Simulation summary

gaseous InHBr, name: bromohydridoindium
functional: ωB97X-D3(BJ)
Hirshfeld atomic charge of In: 0.39 e
Hirshfeld atomic charge of H: -0.11 e
Hirshfeld atomic charge of Br: -0.27 e
Hirshfeld spin population ρ_spin(In): 0.69
Hirshfeld spin population ρ_spin(H): 0.19
Hirshfeld spin population ρ_spin(Br): 0.12

amorphous ternary oxide containing indium and zinc in a mole ratio of 1 to 3, 19 O atoms (those within 4 Å of the defect) at an O vacancy holding one H (charge -1; as H on metal; the missing O was bonded to 1 In and 3 Zn; nearest metals Zn at 1.5 Å, Zn at 2.0 Å, Zn at 2.1 Å, In at 2.1 Å and In at 3.5 Å)
functional: r²SCAN
remark: not checked against measurements; a learned potential made the glass; it may ionize in a larger cell; metals trap two of the electrons, and in HSE06 such forms are almost never as stable as charge +1; without the cell's charged background, about 0.2 eV higher per unit of positive charge
average initial-state O 1s BE shift vs. the same atoms in the defect-free cell: -0.07 eV

a free-standing (001) film of 5 cation layers cut from α-PbO2-type (Pbcn) SnO2, indexed on a 4.7 × 5.7 × 5.2 Å cell, bare
functional: r²SCAN+rVV10
remark: this method missed its lab check
interlayer relaxation between cation layers 1 and 2 relative to the bulk (numbered from the surface, averaged over both faces): 0.6 %
interlayer relaxation between cation layers 2 and 3 relative to the bulk (numbered from the surface, averaged over both faces): 1.4 %

NH2/NH-terminated amorphous Si3N4 (4.3 NH2/nm², 4.3 NH/nm²), reaction N-H* + PCl3 → N-PCl2* + HCl, 1.16 nm² surface unit cell
functional: rev-vdW-DF2//r²SCAN+rVV10
remark: r2SCAN+rVV10 missed its lab check on barriers; its edge-sharing tetrahedra may be unusually reactive; one patch of a glass that a learned potential made; the slab has a lower form
transition-state level, with the zero of energy at the separated reactants: -0.48 eV

cubic platinum in Fm-3m, #225, isolated [110] nanowire with a diameter of 1.95 nm, made, 55-atom repeat unit
functional: PBEsol
remark: this method missed its lab check on elements' work functions
work function: 5.69 eV

second transition state in the aqueous cleavage of the Si-O bond of Si(OSiH3)3-OSiH3 (a cluster model of SiO2) by acid hydrolysis with H3O⁺, 3 further explicit waters, etchant at 1 mol/L, associative path; at this point: H transfer
functional: B3LYP-D4/C-PCM
interatomic distance r(Si-O) for the bond to the departing group: 1.832 angstrom
imag. freq. (abs. value): 402 cm⁻¹

freestanding (011)-oriented antipolar Pbca ZrO2 thin film with a thickness of 5 cation layers, pristine surface, indexed using lattice parameters 10.1, 5.3 and 5.1 Å
functional: LDA on r²SCAN+rVV10 geometries
remark: not checked against measurements
surface energy per unit area (mean of both faces): 1.9 J m-2
energy with respect to the bulk monoclinic (P21/c) phase: 884.2 meV per cation
relative energy of the parent bulk polymorph, referenced to bulk monoclinic P21/c: 26.4 meV per cation
magnitude of the vacuum potential step across the slab: 0.01 eV

a-SiO2 with an OH site density of 4.1 sites/nm², reaction BuSH → SBu* + H* (by S-H scission, opening one of the surface's Si-O bonds; BuSH = butanethiol), surface cell area 1.45 nm², p = 10 Pa
functional: transition-state theory on r²SCAN+rVV10
remark: this method missed its lab check on sticking probabilities; a lower path may exist; one patch of a glass that a learned potential made; the slab has a lower form; with estimated vibrations
log10(A / s⁻¹) for the reaction from the adsorbed state at 250 °C: 11.9
log10(k/s⁻¹) from the adsorbed state at 250 °C: -2.7

orthorhombic La2CuGe6 in Amm2, #38, r²SCAN geometry, b < a < c setting
functional: r²SCAN+SOC + Boltzmann transport with a constant mean free path
remark: the same calculation in r2SCAN missed its lab check; so anisotropic that a polycrystal's value can lie far from the mean
apparent Hall density at T = 295 K based on the magnitude of the average R_H: 0.611 ×10²² cm⁻³
295 K Hall mobility per nm of MFP: 3.97 cm²/Vs

HfZrO4 in Pc, Ge on Hf's site, polar orthorhombic phase, Hf and Zr in alternate (001) planes, charge 0, atom: O with 1 Hf at 2.01 Å and 2 Zr at 2.01 to 2.13 Å, 2.8 Å from the defect
functional: r²SCAN
O Bader charge q (ground state): -1.27 e
change in O Bader charge relative to the perfect crystal: 0.08 e

zinc monoxide, Cu_Zn-N_O associate, charge state +2, S = 1, approximately Cs symmetry
functional: r²SCAN on HSE06 geometries
total spin population on the Cu atoms: 0.48 electrons
total spin population on the N atoms: 0.99 electrons
total spin population on the O atoms: 0.45 electrons
total spin population on the Zn atoms: 0.07 electrons

gaseous Rh(SiH3)(CO)3, name: tricarbonyl(silyl)rhodium
functional: ωB97X-D3(BJ)
distance between Rh and Si: 2.409 angstrom
distance from the Rh centre to the nearest ligand C atom: 1.920 angstrom
maximum Rh–C distance (central atom to ligand): 1.958 angstrom
θ_min(C–Rh–C): 98 deg
widest C–Rh–C angle: 163 deg
smallest C–Rh–Si bond angle: 81 deg

wurtzite-type GaN with zinc substituted on 16.7% and titanium on 16.7% of the cation sites, film orientation (0001), +2% biaxial strain, Ga32Zn8Ti8N48 simulation cell, one quasi-random structure
functional: r²SCAN+rVV10
remark: not checked against measurements
kt2 (electromechanical coupling): 5.5 %

bare Ru(0001), reaction Si(OH)(OtBu)3 → C12H27O4Si* + H* (by O-H scission; Si(OH)(OtBu)3 = tris(tert-butoxy)(hydroxy)silane), 1.01 nm² cell
functional: r²SCAN+rVV10
remark: crowded by its periodic images
q_Bader of the reacting O atom at the transition state: -1.39 e
q_Bader of the reacting H atom at the transition state: 0.18 e

isolated neutral V–Pb atom pair, lowest-energy electronic solution found, head-on encounter, energy as E_CM
functional: scalar-relativistic CCSD(T)
remark: not checked against measurements
apsis of the collision at 300 eV: 0.895 angstrom
apsis of the collision at 1000 eV: 0.655 angstrom
apsis of the collision at 3000 eV: 0.4686 angstrom

wurtzite Al0.67Sc0.33N with Ca on 4.17% of the cation sites and O on 4.17% of the anion sites, stress-free, one quasi-random Al30Sc16Ca2N46O2 cell
functional: LDA
remark: not checked against measurements
a-axis lattice parameter: 3.289 angstrom
c-axis length: 4.856 angstrom